Q: What does PW6B95-D3(BJ)//ωB97X-D3(BJ) give for gaseous Co(OSi(OH)3)Cp?
A: The energy of the doublet relative to the quartet is 30.6 kJ mol⁻¹.

Task: estimate the PBE0-D3(BJ)//ωB97X-D3(BJ) result for gaseous Ru(CH3O)F4.
Answer: energy of the doublet relative to the quartet 45.7 kJ mol⁻¹

Task: estimate the r2SCAN-D4//ωB97X-D3(BJ) result for gaseous Ru(CH3CH2O)F4.
Answer: energy of the doublet relative to the quartet 55.8 kJ mol⁻¹